First-principles data

crystal & system & functional & remark & core-level Ir 4f7/2 binding energy (from the Fermi level, calibrated to one measured line) [eV] & core-level Ir 4f7/2 binding-energy shift (relative to the substrate's own line) [eV] \\
\hline
clean Ir(111) surface & surface Ir atom (bonded to 9 Ir, and to N of the adsorbate; 0.2 Å above the adsorbate-free surface's top heavy atom; one of 2 alike) beside intact adsorbed Zr(NMe2)4, coverage 0.98 × 10¹⁴ cm⁻² & RPBE ΔSCF on r²SCAN+rVV10 geometries & its lab check passed, but had no case like this & 60.68 & -0.12 \\